ScPd6Sn(201) surface (#123) / RPBE / adsorption energy of C by RPBE 2.78 eV / adsorption energy of CH3 by RPBE 0.79 eV / adsorption energy of C less that of CH3 by RPBE 2.00 eV